Calculated properties

PBEsol gives the step running along the [33̄1] direction on the (110) facet of MoSi₂ (C11b structure, unreconstructed, one layer high, from the vicinal (5 4 -3) surface with terraces 10.2 Å wide) a reduction in step energy per period due to relaxation of 256 meV, a total coordination deficit per step period relative to the terraces (r_cut = 3.13 Å) of 6, a period along the step edge of 7.82 Å and a h_step of 2.26 Å.

PBEsol gives the A step (close-packed, with a square microfacet) on the (111) surface of Cu (Fm-3m) (unreconstructed, one layer high, from the vicinal (557) surface with terraces 12.4 Å wide) a reduction in step energy per period due to relaxation of 52 meV, a total coordination deficit per step period relative to the terraces (r_cut = 3.03 Å) of 2, a period along the step edge of 2.52 Å and a h_step of 2.06 Å.

PBEsol predicts that the step running along the [11̄0] direction on the (110) facet of cubic W (Im3̄m) (no reconstruction, monolayer-high, from the (3 3 2̄) vicinal surface with 4.7 Å wide terraces) has a reduction in step energy per period due to relaxation of 452 meV, a total coordination deficit per step period relative to the terraces (r_cut = 3.28 Å) of 4, a period along the step edge of 4.46 Å and a h_step of 2.23 Å.

PBEsol gives the step running along the [0001] direction on the (101̄0) facet of hexagonal Ru (P6₃/mmc) (vicinal surface: (41̄3̄0), unreconstructed, step height: one layer, terrace width: 9.4 Å, terrace termination: short d_12, edge termination: lowest PBEsol energy, min. CN: 7 (Ru)) a reduction in step energy per period due to relaxation of 67 meV, a total coordination deficit per step period relative to the terraces (r_cut = 3.15 Å) of 3, a period along the step edge of 4.24 Å and a h_step of 2.33 Å.

PBEsol gives the open step along [11-2] on the N-ended (111) surface of TiN (Fm-3m) (unreconstructed, one layer high, from the vicinal (153) surface with terraces 4.5 Å wide, lowest-energy edge termination in PBEsol at midway chemical potentials, whose least coordinated atom is N with 3 neighbours, with 1 fewer N atom per period than the crystal and its terraces would have) a reduction in step energy per period due to relaxation of -2360 meV, a total coordination deficit per step period relative to the terraces (r_cut = 2.53 Å) of 0.0, a period along the step edge of 5.16 Å and a h_step of 2.43 Å.

PBEsol gives the step along [1-10] on the (110) surface of RuAl (Pm-3m) (unreconstructed, one layer high, from the vicinal (4 4 -1) surface with terraces 11.9 Å wide, lowest-energy edge termination in PBEsol at midway chemical potentials, whose least coordinated atom is Al with 7 neighbours, with 0.5 more Al atoms per period than the crystal and its terraces would have) a reduction in step energy per period due to relaxation of 91 meV, a total coordination deficit per step period relative to the terraces (r_cut = 3.09 Å) of 4, a period along the step edge of 4.21 Å and a h_step of 2.11 Å.

PBEsol gives the close-packed ledge of type A, with a fourfold microfacet, on (111)-oriented surfaces of cubic Ir (Fm3̄m) (no reconstruction, monolayer-high, from the (557) vicinal surface with 13.3 Å wide terraces) a reduction in step energy per period due to relaxation of 142 meV, a total coordination deficit per step period relative to the terraces (r_cut = 3.25 Å) of 2, a period along the step edge of 2.71 Å and a h_step of 2.21 Å.

PBEsol predicts that the step running along the [010] direction on the (100) facet of cubic Al (Fm3̄m) (no reconstruction, monolayer-high, from the (401) vicinal surface with 8.0 Å wide terraces) has a reduction in step energy per period due to relaxation of 46 meV, a total coordination deficit per step period relative to the terraces (r_cut = 3.41 Å) of 2, a period along the step edge of 4.02 Å and a h_step of 2.01 Å.

PBEsol gives the close-packed B-type step (triangular microfacet) on the (111) surface of NiSi₂ (fluorite structure, unreconstructed, full Si-Ni-Si trilayer termination, stoichiometric single-layer step on vicinal (221), terrace width 11.0 Å, most stable edge in PBEsol at midpoint chemical potentials, lowest-coordinated edge atom 6-fold Ni) a reduction in step energy per period due to relaxation of 158 meV, a total coordination deficit per step period relative to the terraces (r_cut = 2.80 Å) of 1.33, a period along the step edge of 3.81 Å and a h_step of 3.11 Å.

PBEsol predicts that the alternating A- and B-type close-packed steps on the (0001) surface of hexagonal Co (P6₃/mmc) (unreconstructed monatomic steps, vicinal (011̄4) surface, terrace width 4.2 Å, averaged over the two alternating steps) has a reduction in step energy per period due to relaxation of 44 meV, a total coordination deficit per step period relative to the terraces (r_cut = 2.92 Å) of 2, a period along the step edge of 2.45 Å and a h_step of 1.98 Å.

PBEsol gives the step running along the [001] direction on the (110) facet of cubic NiAl (Pm3̄m) (vicinal (210), terrace width = 6.1 Å, step height = 1 layer, unreconstructed, minimum-energy edge termination (PBEsol, midpoint μ), CN_min = 8 (Al), Al excess vs bulk + terraces = 0.5 atoms/period) a reduction in step energy per period due to relaxation of 28 meV, a total coordination deficit per step period relative to the terraces (r_cut = 2.98 Å) of 2, a period along the step edge of 2.86 Å and a h_step of 2.02 Å.

PBEsol gives the step running along the [010] direction on the (100) facet of cubic Rh (Fm3̄m) (no reconstruction, monolayer-high, from the (501) vicinal surface with 9.4 Å wide terraces) a reduction in step energy per period due to relaxation of 91 meV, a total coordination deficit per step period relative to the terraces (r_cut = 3.20 Å) of 2, a period along the step edge of 3.77 Å and a h_step of 1.89 Å.